Simulation summary

| Compound | Symmetry | Functional | Debye characteristic temperature from elastic data [K] |
|---|---|---|---|
| CuAu-ordered AlGaN2 | P-4m2 | PBEsol | 725.1 |
| ordered LiBr0.5Cl0.5 | P4/mmm | PET-MAD-S 1.6 (machine-learned potential) | 330.1 |